Calculated properties

LAK ΔSCF on r2SCAN geometries gives an O atom (neighbours Ga at 1.79 Å (which has 4 O), Ga at 1.80 Å (3 O); 2.81 Å from the defect) at an O vacancy holding one H (charge -1; as H on metal; the missing O was bonded to 2 In, 1 Ga and 1 Zn; nearest metals Ga at 1.7 Å, Zn at 2.6 Å, In at 2.6 Å, In at 3.0 Å and Zn at 3.4 Å) in underdense amorphous InGaZnO₄ of density 4.75 g/cm³ (remark: not checked against measurements; a learned potential made the glass; it may ionize in a larger cell; metals trap two of the electrons, and in HSE06 such forms are almost never as stable as charge +1; includes a lasting rearrangement of the glass; without the cell's charged background, about 0.2 eV higher per unit of positive charge) an O 1s binding energy relative to the average for oxygen in the defect-free film of -0.59 eV.